(V_O + F) complex near the SiO2/4H-SiC interface, polar faces, 2.6 Å into a-SiO2 from interface 1 (a-SiO2 on Si-face (0001) 4H-SiC) by TASK (remark: one site in one model; the passivant doesn't stay bonded at the defect; a nearby site is lower; a lower state of another sort isn't counted; the same calculation in HSE06 missed its lab check) → (+1/0) charge transition level above the VBM of 4H-SiC 1.36 eV, (0/-1) charge transition level above the VBM of 4H-SiC 2.18 eV